Formula, Functional, Remark, Hopping diffusion barrier in the easiest direction [eV], Hopping diffusion barrier in the second easiest direction [eV]
"a single Pd adatom on Si(100)-(2×1), with one H on each dimer atom", rev-vdW-DF2, "the same calculation in r2SCAN+rVV10 missed its lab check on barriers; the adatom is metastable, as it's lower once it enters or rearranges the surface", 0.482, 0.523